PBEsol run on Cl substituting for Ni at the Σ9 (221)[1-10] symmetric tilt grain boundary in CsCl-type NiAl, one solute atom per 0.74 nm² (remark: not checked against measurements) finished: E_seg,min (from a substitutional site in bulk NiAl, negative if bound) = -0.90 eV